First-principles data

We ran DFT (r2SCAN) on MoTa₇ [Pmmm] and found that its N(E) within ~0.2 eV of EF is 1.024 states/eV per atom.

When Co₂NiW [P4/mmm] is calculated with BLYP, the average Fermi velocity is 2.408 10⁵ m/s.

We ran DFT (PBEsol) on Co₂SnTi [P4/mmm] ((001) in-plane biaxial strain of -1%) (remark: without LO-TO splitting) and found that its ω_max(Γ) is 269 cm^-1.

We ran r2SCAN+D3(BJ)+SOC on Hf2Ge [I4/mcm] (-3% uniaxial strain along [110]) and found that its average volume per atom is 18.6 A^3/atom.